First-principles data

Task: estimate the r2SCAN result for orthorhombic tantalum vanadium boride Ta₂V₃B₆ (Cmmm).
Answer: density of states at the Fermi level 0.33 per eV per atom

Q: What does r2SCAN shifted to the HSE06 gap give for tetragonal calcium manganese germanide CaMnGe (P4/nmm)?
A: The RI at 589 nm (polarization ⊥ c) is 4.21 and the nc(589 nm) is 4.13.